First-principles data

4H-SiC, Cl_{C}–v_{Si} center, 4H polytype, charge +2, spin 3/2, on the hexagonal site of Si and the quasi-cubic site of C, about Cs symmetry, nucleus: Si with 4 C at 1.84 to 1.90 Å, 1.84 Å from the atom with the most spin by r2SCAN on HSE06 geometries (remark: a state with opposed spins is lower; the ground state is unsure; the isotropic part lacks core polarization) -> ²⁹Si a_iso 11.9 MHz, A_dip(²⁹Si) (A∥ = A_iso + 2A_dip) 0.25 MHz
Ru (0001), bare, inhibitor layer of butanoic acid (bound by nPrCOOH → C4H7O2* + ½ H2), 1.57 nm² cell by r2SCAN+rVV10 (remark: this method missed its lab check on layers' densities and losses) -> reaction energy per molecule for raising the grafting density from 4.4 to 5.1 nm⁻² -1.81 eV, reaction energy per molecule for raising the grafting density from 5.1 to 5.7 nm⁻² -1.54 eV, reaction energy per molecule for raising the grafting density from 5.7 to 6.3 nm⁻² -1.64 eV, reaction energy per molecule for raising the grafting density from 6.3 to 7 nm⁻² 0.73 eV
m-HfO2, Ti_{Hf}–v_{O} center, charge -2, spin 1, on the O site with 4 Hf at a mean 2.20 Å, about C1 symmetry by PBEsol on HSE06 geometries -> sum of Hf atomic spin populations 0.30 electrons, sum of O atomic spin populations 0.34 electrons, sum of Ti atomic spin populations 1.35 electrons
InGaZnO4 (amorphous, quench rate = 270 K/ps), O atom (bonded to 2 In and 1 Zn; 3.49 Å from the defect) at an O vacancy holding one H (charge -1; as H on metal; the missing O was bonded to 1 In and 3 Zn; nearest metals In at 1.6 Å, In at 1.8 Å, Zn at 2.0 Å, Zn at 3.6 Å and In at 3.9 Å) by DFT-r2SCAN (remark: such values missed their lab check; a learned potential made the glass; metals trap two of the electrons, and in HSE06 such forms are almost never as stable as charge +1; includes a lasting rearrangement of the glass) -> C_Q(¹⁷O) 5.37 MHz, EFG asymmetry parameter η 0.86